Relaxed structures from a DFT study of ClF3 adsorbed on β-Si3N4(0001) with 6.0 OH and 6.0 NH per nm²

They can include metastable forms and reference structures, such as a clean host or a free molecule. Learned potentials proposed many of the starting structures, and made any amorphous part.

A slab (ClF3H36N60O9Si45), relaxed in r2SCAN+rVV10 with the first 60 atoms held:
154
Lattice="13.1581 0 0 -6.5791 11.3953 0 0 0 29" pbc="T T F"
H 10.907 0.976 5
H 6.859 1.361 5
H 1.971 1.461 5
H 4.328 4.775 5
H 0.28 5.159 5
H 8.55 5.26 5
H -2.251 8.573 5
H 6.859 8.957 5
H 1.971 9.058 5
H 4.546 1.866 5.36
H -0.657 2.727 5.36
H 9.268 3.005 5.359
H -2.033 5.664 5.36
H 5.922 6.525 5.36
H 2.689 6.803 5.359
H 4.546 9.463 5.36
H -0.657 10.323 5.36
H -3.89 10.602 5.359
N 8.772 0 6.197
Si 10.487 0.212 6.197
Si 7.731 1.379 6.197
Si 1.52 2.207 6.197
N -0.203 2.392 6.197
N 4.609 2.426 6.197
N 8.752 2.779 6.197
N 2.193 3.798 6.197
Si 3.908 4.011 6.197
Si 1.152 5.177 6.197
Si 8.099 6.006 6.197
N -1.97 6.225 6.197
N 6.376 6.191 6.197
N 2.173 6.577 6.197
N -4.386 7.597 6.197
Si -2.672 7.809 6.197
Si 7.731 8.975 6.197
Si 1.52 9.804 6.197
N -0.203 9.989 6.197
N 4.609 10.023 6.197
N -4.406 10.375 6.197
N 4.386 0 7.649
N 10.985 1.02 7.649
N 1.97 1.372 7.649
N 6.782 1.406 7.649
Si 5.059 1.591 7.649
Si -1.152 2.42 7.649
Si 9.251 3.586 7.649
N -2.193 3.799 7.649
N 4.406 4.818 7.649
N 0.203 5.205 7.649
N 8.549 5.171 7.649
Si -1.52 5.389 7.649
Si 5.427 6.218 7.649
Si 2.672 7.384 7.649
N 4.386 7.597 7.649
N -2.173 8.617 7.649
N 1.97 8.969 7.649
N 6.782 9.003 7.649
Si 5.059 9.188 7.649
Si -1.152 10.017 7.649
Si -3.908 11.183 7.649
N 8.771 0.002 9.125
Si 10.493 0.202 9.1
Si 7.74 1.395 9.101
Si 1.504 2.208 9.097
N -0.221 2.4 9.101
N 4.617 2.408 9.103
N 8.77 2.791 9.101
N 2.194 3.796 9.114
Si 3.914 3.994 9.096
Si 1.159 5.183 9.101
Si 8.084 6.006 9.098
N -1.96 6.213 9.102
N 6.358 6.195 9.098
N 2.187 6.585 9.1
N 8.767 7.595 9.108
Si -2.672 7.797 9.097
Si 7.741 8.987 9.096
Si 1.504 9.809 9.09
N -0.221 9.989 9.101
N 4.611 10.007 9.098
N -4.397 10.391 9.1
N 1.941 1.378 10.549
N 4.414 4.797 10.545
N 8.519 5.17 10.547
N -2.2 8.611 10.541
N 1.963 8.974 10.537
N 6.796 9.03 10.544
N 10.996 1 10.552
N 6.802 1.427 10.554
Si 5.082 1.583 10.568
Si -1.165 2.417 10.566
Si 9.248 3.607 10.568
N 0.227 5.225 10.56
Si -1.497 5.405 10.578
Si 5.422 6.201 10.563
Si 2.677 7.4 10.552
Si 5.081 9.187 10.559
Si -1.173 9.995 10.563
Si -3.916 11.201 10.565
N 4.384 0 10.663
N -2.189 3.81 10.669
N 4.392 7.596 10.663
N -0.15 9.996 11.932
Si 10.477 0.229 12.02
Si 7.725 1.357 12.028
Si 1.54 2.228 12.01
N -0.164 2.43 11.971
N 4.575 2.446 11.972
N 8.758 2.727 11.966
Si 3.896 4.018 12.009
Si 1.15 5.169 12.029
Si 8.124 6.014 12.015
N 6.413 6.208 11.97
N -1.994 6.288 11.955
N 2.187 6.558 11.995
Si -2.701 7.835 12.015
Si 7.726 8.958 12.012
Si 1.531 9.834 11.973
N 4.57 10.047 11.963
N -4.411 10.338 11.974
N 2.199 3.809 12.117
N 8.755 7.6 12.11
N 2.2 11.393 12.164
H 4.119 1.826 12.641
H 9.514 2.661 12.647
H -0.486 3.121 12.648
H 2.999 6.382 12.592
H 6.113 6.927 12.629
H 4.148 9.423 12.646
H -3.65 10.26 12.649
H -2.217 5.688 12.742
H -0.578 10.444 12.734
H 1.937 7.937 12.998
H 5.258 5.213 13.234
H 1.87 0.46 13.257
O 10.937 1.084 13.33
O 6.768 1.326 13.346
O 2.066 1.408 13.32
H 11.854 1.391 13.264
H 6.043 1.966 13.291
H 8.428 4.255 13.286
O 4.339 4.903 13.308
O 8.631 5.2 13.332
O -2.302 8.731 13.316
O 2.052 8.899 13.257
O 6.749 8.912 13.321
H 6.05 9.581 13.281
O 0.213 5.106 13.356
H -0.056 5.945 13.761
H -1.518 8.421 13.805
F -0.206 7.619 14.548
Cl 0.96 8.936 15.238
F 1.997 10.115 15.846
F 0.136 8.868 16.654

A slab (ClF3H36N60O9Si45), relaxed in r2SCAN+rVV10 with the first 60 atoms held:
154
Lattice="13.1581 0 0 -6.5791 11.3953 0 0 0 29" pbc="T T F"
H 10.907 0.976 5
H 6.859 1.361 5
H 1.971 1.461 5
H 4.328 4.775 5
H 0.28 5.159 5
H 8.55 5.26 5
H -2.251 8.573 5
H 6.859 8.957 5
H 1.971 9.058 5
H 4.546 1.866 5.36
H -0.657 2.727 5.36
H 9.268 3.005 5.359
H -2.033 5.664 5.36
H 5.922 6.525 5.36
H 2.689 6.803 5.359
H 4.546 9.463 5.36
H -0.657 10.323 5.36
H -3.89 10.602 5.359
N 8.772 0 6.197
Si 10.487 0.212 6.197
Si 7.731 1.379 6.197
Si 1.52 2.207 6.197
N -0.203 2.392 6.197
N 4.609 2.426 6.197
N 8.752 2.779 6.197
N 2.193 3.798 6.197
Si 3.908 4.011 6.197
Si 1.152 5.177 6.197
Si 8.099 6.006 6.197
N -1.97 6.225 6.197
N 6.376 6.191 6.197
N 2.173 6.577 6.197
N -4.386 7.597 6.197
Si -2.672 7.809 6.197
Si 7.731 8.975 6.197
Si 1.52 9.804 6.197
N -0.203 9.989 6.197
N 4.609 10.023 6.197
N -4.406 10.375 6.197
N 4.386 0 7.649
N 10.985 1.02 7.649
N 1.97 1.372 7.649
N 6.782 1.406 7.649
Si 5.059 1.591 7.649
Si -1.152 2.42 7.649
Si 9.251 3.586 7.649
N -2.193 3.799 7.649
N 4.406 4.818 7.649
N 0.203 5.205 7.649
N 8.549 5.171 7.649
Si -1.52 5.389 7.649
Si 5.427 6.218 7.649
Si 2.672 7.384 7.649
N 4.386 7.597 7.649
N -2.173 8.617 7.649
N 1.97 8.969 7.649
N 6.782 9.003 7.649
Si 5.059 9.188 7.649
Si -1.152 10.017 7.649
Si -3.908 11.183 7.649
Si 10.492 0.198 9.097
Si 7.741 1.388 9.1
Si 1.503 2.209 9.096
N -0.222 2.4 9.099
N 4.615 2.411 9.1
N 8.763 2.792 9.102
N 2.191 3.797 9.122
Si 3.912 3.998 9.098
Si 1.16 5.19 9.099
Si 8.083 6.009 9.098
N -1.966 6.207 9.1
N 6.357 6.197 9.101
N 2.186 6.589 9.099
N -4.387 7.598 9.119
Si -2.666 7.796 9.098
Si 7.74 8.989 9.099
Si 1.506 9.806 9.097
N -0.22 9.992 9.099
N 4.616 10.006 9.1
N -4.391 10.389 9.102
N 2.195 11.394 9.112
N 10.996 0.997 10.545
N 1.941 1.372 10.548
N 4.401 4.806 10.545
N -2.166 8.595 10.549
N 1.945 8.971 10.545
N 6.803 1.416 10.551
Si 5.085 1.591 10.564
Si -1.17 2.409 10.56
Si 9.235 3.605 10.569
N 0.218 5.226 10.55
N 8.519 5.178 10.551
Si -1.504 5.386 10.565
Si 5.412 6.206 10.564
Si 2.666 7.403 10.563
N 6.802 9.033 10.552
Si 5.08 9.188 10.566
Si -1.16 10.002 10.565
Si -3.905 11.202 10.564
N 4.392 0.001 10.662
N 10.958 3.8 10.665
N 4.387 7.601 10.664
N 4.582 2.468 11.941
Si 10.47 0.225 12.011
Si 7.725 1.356 12.024
Si 1.531 2.227 11.997
N -0.169 2.428 11.96
N 8.74 2.741 11.98
Si 3.893 4.022 12.012
Si 1.147 5.161 12.02
Si 8.113 6.023 12.016
N -2.013 6.246 11.97
N 6.41 6.218 11.969
N 2.175 6.533 11.968
Si -2.689 7.821 12.015
Si 7.731 8.964 12.02
Si 1.542 9.815 12.011
N -0.163 10.006 11.97
N 4.576 10.047 11.972
N -4.396 10.344 11.984
N 8.777 -0.001 12.115
N -4.387 7.605 12.14
N 2.191 3.799 12.155
H 9.51 2.648 12.643
H -0.477 3.127 12.635
H -2.471 5.627 12.638
H 2.94 6.448 12.638
H 6.097 6.919 12.64
H 4.106 9.429 12.635
H -3.608 10.219 12.622
H -0.468 10.71 12.642
H 4.362 1.879 12.738
H 1.885 0.397 13.195
O 10.912 1.098 13.318
O 1.995 1.362 13.319
H 11.834 1.393 13.277
H 8.449 4.251 13.256
O 4.33 4.885 13.33
O 0.172 5.118 13.325
H 5.254 5.173 13.291
O 8.642 5.199 13.322
H -0.548 5.765 13.273
H 1.869 8.05 13.27
O -2.241 8.693 13.32
O 6.753 8.926 13.325
H -1.321 8.996 13.264
O 2.076 8.996 13.317
H 6.024 9.562 13.253
O 6.808 1.216 13.357
H 6.172 1.88 13.645
F 4.548 1.826 14.819
Cl 2.925 2.45 15.294
F 1.419 3.073 15.797
F 3.647 3.213 16.527

A slab (ClF3H36N60O9Si45), relaxed in r2SCAN+rVV10 with the first 60 atoms held:
154
Lattice="13.1581 0 0 -6.5791 11.3953 0 0 0 29" pbc="T T F"
H 10.907 0.976 5
H 6.859 1.361 5
H 1.971 1.461 5
H 4.328 4.775 5
H 0.28 5.159 5
H 8.55 5.26 5
H -2.251 8.573 5
H 6.859 8.957 5
H 1.971 9.058 5
H 4.546 1.866 5.36
H -0.657 2.727 5.36
H 9.268 3.005 5.359
H -2.033 5.664 5.36
H 5.922 6.525 5.36
H 2.689 6.803 5.359
H 4.546 9.463 5.36
H -0.657 10.323 5.36
H -3.89 10.602 5.359
N 8.772 0 6.197
Si 10.487 0.212 6.197
Si 7.731 1.379 6.197
Si 1.52 2.207 6.197
N -0.203 2.392 6.197
N 4.609 2.426 6.197
N 8.752 2.779 6.197
N 2.193 3.798 6.197
Si 3.908 4.011 6.197
Si 1.152 5.177 6.197
Si 8.099 6.006 6.197
N -1.97 6.225 6.197
N 6.376 6.191 6.197
N 2.173 6.577 6.197
N -4.386 7.597 6.197
Si -2.672 7.809 6.197
Si 7.731 8.975 6.197
Si 1.52 9.804 6.197
N -0.203 9.989 6.197
N 4.609 10.023 6.197
N -4.406 10.375 6.197
N 4.386 0 7.649
N 10.985 1.02 7.649
N 1.97 1.372 7.649
N 6.782 1.406 7.649
Si 5.059 1.591 7.649
Si -1.152 2.42 7.649
Si 9.251 3.586 7.649
N -2.193 3.799 7.649
N 4.406 4.818 7.649
N 0.203 5.205 7.649
N 8.549 5.171 7.649
Si -1.52 5.389 7.649
Si 5.427 6.218 7.649
Si 2.672 7.384 7.649
N 4.386 7.597 7.649
N -2.173 8.617 7.649
N 1.97 8.969 7.649
N 6.782 9.003 7.649
Si 5.059 9.188 7.649
Si -1.152 10.017 7.649
Si -3.908 11.183 7.649
N 8.771 0.001 9.125
Si 10.493 0.197 9.099
Si 7.74 1.392 9.098
Si 1.506 2.208 9.1
N -0.22 2.392 9.098
N 4.615 2.409 9.101
N 8.766 2.79 9.096
N 2.194 3.799 9.117
Si 3.914 3.997 9.099
Si 1.163 5.19 9.097
Si 8.082 6.009 9.097
N -1.965 6.208 9.097
N 6.356 6.195 9.101
N 2.187 6.593 9.102
N 8.77 7.598 9.117
Si -2.668 7.795 9.098
Si 7.739 8.989 9.1
Si 1.504 9.806 9.1
N -0.221 9.992 9.098
N 4.613 10.004 9.101
N -4.395 10.39 9.101
N 0.224 5.229 10.547
N 8.52 5.173 10.545
N 10.993 0.992 10.552
N 1.945 1.378 10.554
N 6.801 1.436 10.556
Si 5.074 1.582 10.562
Si -1.165 2.402 10.56
Si 9.255 3.612 10.551
N -2.186 3.799 10.645
N 4.419 4.787 10.553
Si -1.495 5.385 10.556
Si 5.413 6.202 10.566
Si 2.664 7.408 10.568
N -2.165 8.586 10.552
N 1.94 8.979 10.557
N 6.802 9.028 10.554
Si 5.081 9.185 10.567
Si -1.171 9.997 10.557
Si -3.915 11.2 10.568
N -2.194 11.393 10.644
N 4.386 7.597 10.665
Si 10.47 0.223 12.023
Si 7.754 1.379 12.005
Si 1.529 2.218 12.021
N -0.173 2.423 11.966
N 4.574 2.431 11.984
N 8.791 2.734 11.952
Si 3.891 4.013 12.021
Si 1.154 5.159 12.015
Si 8.115 6.012 12.015
N -2.015 6.229 11.96
N 6.411 6.213 11.971
N 2.178 6.536 11.973
Si -2.688 7.805 12.018
Si 7.741 8.959 12.021
Si 1.522 9.821 12.023
N -0.176 10.024 11.959
N 4.56 10.041 11.97
N -4.391 10.33 11.975
N 2.193 3.799 12.135
N 8.771 7.591 12.137
N 8.765 0.008 12.169
H 4.107 1.8 12.642
H 9.556 2.654 12.621
H -0.48 3.133 12.631
H -2.469 5.607 12.628
H 2.945 6.446 12.638
H 6.11 6.928 12.634
H 4.111 9.419 12.641
H -0.566 10.671 12.642
H -3.634 10.281 12.66
H 5.979 2.044 13.091
H 1.904 0.471 13.328
O 10.928 1.091 13.325
O 2.04 1.428 13.346
H 11.847 1.395 13.26
O 6.77 1.5 13.32
H 8.441 4.237 13.265
O 4.349 4.88 13.324
O 0.174 5.115 13.318
H 5.264 5.194 13.253
O 8.64 5.184 13.319
H -0.55 5.757 13.256
H 1.849 8.044 13.262
O -2.236 8.623 13.347
O 6.758 8.91 13.323
H -1.334 8.966 13.304
O 2.034 8.994 13.333
H 6.044 9.563 13.275
F 4.511 0.011 13.952
Cl 5.85 0.23 15.153
F -1.604 10.747 16.2
F 7.08 0.399 16.313

A slab (ClF3H36N60O9Si45), relaxed in r2SCAN+rVV10 with the first 60 atoms held:
154
Lattice="13.1581 0 0 -6.5791 11.3953 0 0 0 29" pbc="T T F"
H 10.907 0.976 5
H 6.859 1.361 5
H 1.971 1.461 5
H 4.328 4.775 5
H 0.28 5.159 5
H 8.55 5.26 5
H -2.251 8.573 5
H 6.859 8.957 5
H 1.971 9.058 5
H 4.546 1.866 5.36
H -0.657 2.727 5.36
H 9.268 3.005 5.359
H -2.033 5.664 5.36
H 5.922 6.525 5.36
H 2.689 6.803 5.359
H 4.546 9.463 5.36
H -0.657 10.323 5.36
H -3.89 10.602 5.359
N 8.772 0 6.197
Si 10.487 0.212 6.197
Si 7.731 1.379 6.197
Si 1.52 2.207 6.197
N -0.203 2.392 6.197
N 4.609 2.426 6.197
N 8.752 2.779 6.197
N 2.193 3.798 6.197
Si 3.908 4.011 6.197
Si 1.152 5.177 6.197
Si 8.099 6.006 6.197
N -1.97 6.225 6.197
N 6.376 6.191 6.197
N 2.173 6.577 6.197
N -4.386 7.597 6.197
Si -2.672 7.809 6.197
Si 7.731 8.975 6.197
Si 1.52 9.804 6.197
N -0.203 9.989 6.197
N 4.609 10.023 6.197
N -4.406 10.375 6.197
N 4.386 0 7.649
N 10.985 1.02 7.649
N 1.97 1.372 7.649
N 6.782 1.406 7.649
Si 5.059 1.591 7.649
Si -1.152 2.42 7.649
Si 9.251 3.586 7.649
N -2.193 3.799 7.649
N 4.406 4.818 7.649
N 0.203 5.205 7.649
N 8.549 5.171 7.649
Si -1.52 5.389 7.649
Si 5.427 6.218 7.649
Si 2.672 7.384 7.649
N 4.386 7.597 7.649
N -2.173 8.617 7.649
N 1.97 8.969 7.649
N 6.782 9.003 7.649
Si 5.059 9.188 7.649
Si -1.152 10.017 7.649
Si -3.908 11.183 7.649
N 8.772 0 9.119
Si 10.493 0.197 9.098
Si 7.739 1.39 9.098
Si 1.505 2.209 9.097
N -0.221 2.396 9.1
N 4.614 2.41 9.102
N 8.768 2.789 9.1
N 2.191 3.798 9.111
Si 3.91 3.998 9.1
Si 1.161 5.189 9.097
Si 8.083 6.011 9.09
N -1.966 6.208 9.1
N 6.358 6.192 9.099
N 2.185 6.591 9.1
N -4.386 7.598 9.122
Si -2.665 7.797 9.099
Si 7.739 8.989 9.101
Si 1.505 9.806 9.098
N -0.221 9.997 9.101
N 4.615 10.005 9.102
N -4.391 10.387 9.1
N 10.993 0.997 10.549
N 1.944 1.374 10.545
N 0.22 5.225 10.545
N 8.541 5.176 10.535
N -2.163 8.596 10.549
N 1.944 8.976 10.549
N 6.801 1.436 10.552
Si 5.079 1.597 10.571
Si -1.16 2.403 10.565
Si 9.254 3.602 10.558
N 4.404 4.798 10.551
Si -1.497 5.388 10.563
Si 5.411 6.2 10.564
Si 2.663 7.403 10.566
N 6.8 9.023 10.553
Si 5.079 9.181 10.568
Si -1.164 10.007 10.566
Si -3.913 11.2 10.565
N 4.387 0.007 10.67
N -2.187 3.798 10.665
N 4.384 7.595 10.663
N 6.428 6.197 11.938
Si 10.474 0.221 12.016
Si 7.733 1.365 12.019
Si 1.54 2.218 12.01
N -0.165 2.41 11.971
N 4.583 2.46 11.985
N 8.76 2.749 11.98
Si 3.892 4.034 12.027
Si 1.153 5.155 12.011
Si 8.114 6.027 11.976
N -2.002 6.251 11.966
N 2.166 6.538 11.971
Si -2.681 7.825 12.019
Si 7.726 8.951 12.024
Si 1.54 9.819 12.015
N -0.163 10.02 11.969
N 4.573 10.042 11.972
N -4.402 10.325 11.967
N 8.775 0.008 12.139
N 2.191 3.796 12.111
N -4.38 7.594 12.152
H 4.108 1.84 12.642
H 9.548 2.623 12.618
H -0.468 3.124 12.634
H 2.93 6.45 12.643
H 4.122 9.423 12.645
H -3.638 10.243 12.638
H -0.472 10.725 12.638
H -2.424 5.63 12.653
H 6.046 6.713 12.726
H 6.023 1.96 13.245
H 8.448 4.201 13.173
H 1.874 0.45 13.263
O 10.921 1.098 13.318
O 6.757 1.328 13.324
O 2.075 1.397 13.315
H 11.841 1.402 13.255
O 4.229 4.914 13.347
O 0.182 5.094 13.323
O 8.639 5.157 13.286
H -0.513 5.768 13.309
H 1.871 8.05 13.267
O -2.236 8.695 13.323
O 6.775 8.915 13.346
H -1.315 8.995 13.272
O 2.067 8.999 13.323
H 6.049 9.555 13.307
H 5.113 5.061 13.709
F 6.213 5.868 14.942
Cl 7.941 6.241 15.316
F -3.6 6.626 15.71
F 7.426 7.014 16.648

A slab (ClF3H36N60O9Si45), relaxed in r2SCAN+rVV10 with the first 60 atoms held:
154
Lattice="13.1581 0 0 -6.5791 11.3953 0 0 0 29" pbc="T T F"
H 10.907 0.976 5
H 6.859 1.361 5
H 1.971 1.461 5
H 4.328 4.775 5
H 0.28 5.159 5
H 8.55 5.26 5
H -2.251 8.573 5
H 6.859 8.957 5
H 1.971 9.058 5
H 4.546 1.866 5.36
H -0.657 2.727 5.36
H 9.268 3.005 5.359
H -2.033 5.664 5.36
H 5.922 6.525 5.36
H 2.689 6.803 5.359
H 4.546 9.463 5.36
H -0.657 10.323 5.36
H -3.89 10.602 5.359
N 8.772 0 6.197
Si 10.487 0.212 6.197
Si 7.731 1.379 6.197
Si 1.52 2.207 6.197
N -0.203 2.392 6.197
N 4.609 2.426 6.197
N 8.752 2.779 6.197
N 2.193 3.798 6.197
Si 3.908 4.011 6.197
Si 1.152 5.177 6.197
Si 8.099 6.006 6.197
N -1.97 6.225 6.197
N 6.376 6.191 6.197
N 2.173 6.577 6.197
N -4.386 7.597 6.197
Si -2.672 7.809 6.197
Si 7.731 8.975 6.197
Si 1.52 9.804 6.197
N -0.203 9.989 6.197
N 4.609 10.023 6.197
N -4.406 10.375 6.197
N 4.386 0 7.649
N 10.985 1.02 7.649
N 1.97 1.372 7.649
N 6.782 1.406 7.649
Si 5.059 1.591 7.649
Si -1.152 2.42 7.649
Si 9.251 3.586 7.649
N -2.193 3.799 7.649
N 4.406 4.818 7.649
N 0.203 5.205 7.649
N 8.549 5.171 7.649
Si -1.52 5.389 7.649
Si 5.427 6.218 7.649
Si 2.672 7.384 7.649
N 4.386 7.597 7.649
N -2.173 8.617 7.649
N 1.97 8.969 7.649
N 6.782 9.003 7.649
Si 5.059 9.188 7.649
Si -1.152 10.017 7.649
Si -3.908 11.183 7.649
N 8.774 0.003 9.096
Si 10.499 0.201 9.106
Si 7.737 1.394 9.099
Si 1.504 2.204 9.107
N -0.218 2.381 9.096
N 4.617 2.417 9.097
N 8.753 2.794 9.096
N 2.191 3.796 9.1
Si 3.914 4.002 9.1
Si 1.157 5.19 9.101
Si 8.085 6 9.107
N -1.961 6.213 9.097
N 6.361 6.179 9.099
N 2.186 6.585 9.092
N 8.771 7.595 9.096
Si -2.665 7.795 9.103
Si 7.739 8.989 9.098
Si 1.505 9.805 9.097
N -0.219 9.987 9.097
N 4.626 10.014 9.098
N -4.402 10.393 9.1
N 6.793 1.389 10.548
N 4.376 4.821 10.545
N 0.221 5.198 10.546
Si 2.686 7.409 10.546
N 1.986 8.989 10.532
N 6.805 8.991 10.543
N 4.382 0 10.614
N 10.982 1 10.56
N 1.971 1.399 10.567
Si 5.073 1.584 10.561
Si -1.17 2.41 10.563
Si 9.247 3.601 10.567
N 10.962 3.794 10.598
N 8.55 5.187 10.557
Si -1.504 5.378 10.564
Si 5.418 6.207 10.57
N 4.401 7.603 10.622
N -2.208 8.607 10.555
Si 5.087 9.183 10.564
Si -1.177 9.998 10.559
Si -3.915 11.206 10.569
N -0.16 2.455 11.923
N 4.578 2.478 11.918
N 8.762 2.695 11.92
N -2.036 6.236 11.929
N 6.434 6.21 11.935
N 2.196 6.532 11.905
N -0.163 9.975 11.917
N 4.568 10.047 11.941
N -4.434 10.337 11.933
Si 10.455 0.22 12.04
Si 7.737 1.33 12.014
Si 1.533 2.238 12.043
Si 3.878 4.036 12.035
Si 1.15 5.188 12.045
Si 7.738 8.945 12.029
Si 1.532 9.784 12.032
N 2.186 3.82 12.11
Si 8.135 6.003 12.06
N -4.385 7.598 12.106
Si -2.685 7.819 12.065
N 2.181 11.365 12.07
H -0.581 2.901 12.742
H 6.002 6.642 12.746
H 4.296 9.438 12.71
H 4.813 2.026 12.798
H 9.26 2.955 12.774
H -1.853 5.718 12.793
H 2.476 6.966 12.78
H -0.699 9.914 12.78
H -4.199 10.793 12.812
O 1.956 1.359 13.346
O 6.73 1.38 13.304
O 0.228 5.307 13.341
O 1.979 8.956 13.337
O 10.766 0.928 13.437
O 4.377 4.804 13.375
O 8.415 5.158 13.393
O -2.144 8.593 13.365
O 6.801 8.938 13.357
H 6.242 9.713 13.479
H 5.321 4.76 13.561
H 9.284 4.85 13.734
H 0.126 6.229 13.745
H 11.464 1.509 13.775
H -1.292 8.214 13.77
H 1.219 8.415 13.759
F 10.653 3.981 13.973
H 7.088 1.02 14.121
H 1.538 1.638 14.186
F 0.034 7.665 14.154
Cl -1.001 3.086 14.92
F 0.416 2.187 15.529

A slab (H36N60O9Si45), relaxed in r2SCAN+rVV10 with the first 60 atoms held:
150
Lattice="13.1581 0 0 -6.5791 11.3953 0 0 0 25" pbc="T T F"
H 10.907 0.976 5
H 6.859 1.361 5
H 1.971 1.461 5
H 4.328 4.775 5
H 0.28 5.159 5
H 8.55 5.26 5
H -2.251 8.573 5
H 6.859 8.957 5
H 1.971 9.058 5
H 4.546 1.866 5.36
H -0.657 2.727 5.36
H 9.268 3.005 5.359
H -2.033 5.664 5.36
H 5.922 6.525 5.36
H 2.689 6.803 5.359
H 4.546 9.463 5.36
H -0.657 10.323 5.36
H -3.89 10.602 5.359
N 8.772 0 6.197
Si 10.487 0.212 6.197
Si 7.731 1.379 6.197
Si 1.52 2.207 6.197
N -0.203 2.392 6.197
N 4.609 2.426 6.197
N 8.752 2.779 6.197
N 2.193 3.798 6.197
Si 3.908 4.011 6.197
Si 1.152 5.177 6.197
Si 8.099 6.006 6.197
N -1.97 6.225 6.197
N 6.376 6.191 6.197
N 2.173 6.577 6.197
N -4.386 7.597 6.197
Si -2.672 7.809 6.197
Si 7.731 8.975 6.197
Si 1.52 9.804 6.197
N -0.203 9.989 6.197
N 4.609 10.023 6.197
N -4.406 10.375 6.197
N 4.386 0 7.649
N 10.985 1.02 7.649
N 1.97 1.372 7.649
N 6.782 1.406 7.649
Si 5.059 1.591 7.649
Si -1.152 2.42 7.649
Si 9.251 3.586 7.649
N -2.193 3.799 7.649
N 4.406 4.818 7.649
N 0.203 5.205 7.649
N 8.549 5.171 7.649
Si -1.52 5.389 7.649
Si 5.427 6.218 7.649
Si 2.672 7.384 7.649
N 4.386 7.597 7.649
N -2.173 8.617 7.649
N 1.97 8.969 7.649
N 6.782 9.003 7.649
Si 5.059 9.188 7.649
Si -1.152 10.017 7.649
Si -3.908 11.183 7.649
Si 10.497 0.199 9.101
Si 7.739 1.381 9.098
Si 1.506 2.212 9.101
N -0.22 2.396 9.101
N 4.617 2.417 9.099
N 8.758 2.79 9.102
N 2.19 3.802 9.117
Si 3.909 4.003 9.095
Si 1.16 5.192 9.097
Si 8.088 6.01 9.099
N -1.966 6.209 9.096
N 6.361 6.189 9.1
N 2.183 6.593 9.099
N -4.385 7.598 9.117
Si -2.666 7.798 9.098
Si 7.739 8.987 9.098
Si 1.505 9.805 9.097
N -0.22 9.988 9.098
N 4.617 10.007 9.099
N -4.399 10.392 9.103
N 2.198 11.392 9.119
N 6.796 1.372 10.547
N 4.382 4.825 10.536
N 0.218 5.233 10.548
N -2.167 8.596 10.549
N 1.944 8.972 10.548
N 6.795 8.991 10.542
N 4.386 0.002 10.649
N 10.996 0.998 10.552
N 1.966 1.395 10.555
Si 5.077 1.589 10.559
Si -1.163 2.407 10.568
Si 9.24 3.599 10.566
N 8.539 5.183 10.555
Si -1.504 5.388 10.557
Si 5.411 6.208 10.558
Si 2.668 7.404 10.561
Si 5.081 9.186 10.562
Si -1.171 10.007 10.557
Si -3.915 11.206 10.57
N -2.194 3.801 10.663
N 4.386 7.601 10.666
N 4.608 2.492 11.924
N 8.709 2.732 11.933
N -4.453 10.346 11.935
Si 10.475 0.233 12.024
Si 7.732 1.354 11.998
Si 1.556 2.223 12.015
N -0.152 2.421 11.965
Si 3.9 4.028 12.004
Si 1.149 5.168 12.013
Si 8.114 6.02 12.002
N 6.409 6.208 11.972
N -2.018 6.252 11.957
N 2.175 6.545 11.975
Si -2.697 7.839 12.019
Si 7.726 8.971 12.012
Si 1.537 9.81 12.011
N -0.17 10.004 11.964
N 4.571 10.048 11.963
N 2.197 3.816 12.153
N 8.763 7.604 12.15
N 2.197 11.389 12.157
H -0.471 3.123 12.632
H -2.479 5.615 12.604
H 2.953 6.44 12.626
H 6.105 6.938 12.617
H 4.122 9.425 12.632
H -0.5 10.707 12.62
H 4.81 2.028 12.801
H 9.172 3.008 12.79
H -4.053 10.674 12.806
H 5.283 5.164 13.241
H -0.572 5.77 13.206
H 1.866 8.03 13.23
O 10.952 1.06 13.346
O 6.716 1.315 13.308
O 2.029 1.362 13.335
H 11.869 1.363 13.262
O 4.359 4.875 13.326
O 0.162 5.141 13.316
O 8.654 5.159 13.308
O 6.755 8.912 13.328
H -1.293 8.955 13.251
O 2.042 8.981 13.326
H 6.048 9.575 13.276
O -2.205 8.639 13.35
H 7.151 1.008 14.108
H 2.295 1.921 14.07
H 8.717 5.699 14.102
